DFT results

compound  case  functional  remark  C 1s BE shift (reference: C attached to C and 2 O in AcOH vapor) [eV]  ΔBE_final-state(C 1s) vs. C bonded to 2 O and C in AcOH(g) [eV]
hydroxylated α-Al2O3(0001) surface with 15.3 bridging OH groups per nm²  C atom (in a molecule with no bond to the surface; bonded to 2 O and C) of intact adsorbed acetic acid, adsorbed at an areal density of 0.73/nm²  r2SCAN ΔSCF on r2SCAN+rVV10 geometries  not checked against measurements; less sure, as electrons probably drifted into a level that the hole pulls down  -1.61  -1.24